DFT results

1. clean 2×1-reconstructed Si(001) surface, band of the antisymmetric Si-H stretch of SiH2 bonded to C and Ge (one mode per cell) at the reacting site after the step SiH3CH3(g) → SiH2CH3* + H* (at neighbouring atoms of two dimers in one row (bare Si and bare Ge)), in-plane cell area of 2.4 nm²: rev-vdW-DF2 (remark: the product may have lower forms) harmonic wavenumber 2144 cm-1
2. Q³ α-cristobalite SiO2(101) surface (4.9 SiOH nm⁻²), band of the torsion of NH2 bonded to Hf (mixed with the motion of the slab's own bonds; one mode per cell) at the reacting site after the step O-HfCl3* + NH3 → O-HfCl2(NH2)* + HCl (earlier: HfCl4 binds at O-H and loses Cl as HCl), in-plane cell area of 1.6 nm²: r2SCAN+rVV10 (remark: such values missed their lab check in r2SCAN+rVV10; the product may have lower forms; less sure, as it couples to atoms that were held) harmonic wavenumber 437 cm-1